Within r2SCAN ΔSCF, an O atom (neighbours Ga at 1.89 Å (which has 4 O), Ga at 1.91 Å (4 O), Ga at 1.98 Å (4 O); 1.68 Å from the defect) at an O vacancy (charge +2; the missing O was bonded to 1 In and 2 Ga; nearest metals Ga at 1.6 Å, Ga at 2.1 Å, In at 2.3 Å, In at 3.3 Å and Zn at 3.6 Å) in amorphous InGaZnO4 (cooled at 270 K/ps) (remark: not checked against measurements; a learned potential made the glass; includes a lasting rearrangement of the glass; without the cell's charged background, about 0.2 eV higher per unit of positive charge) is found to have an oxygen 1s core-level binding energy minus its mean value in the film without defects of 1.12 eV.